* W3MoSe5Te3 (space group P1, #1), neutral Se-on-Te antisite (next to 3 W), 24-atom supercell: optB88-vdW calculated largest gap near EF 0.874 eV, calculated occupied-unoccupied gap 0.874 eV
* Ag6Al (space group R-3, #148): DFT (r2SCAN) unit-cell parameter a 7.631 Å, c-axis length 7.058 Å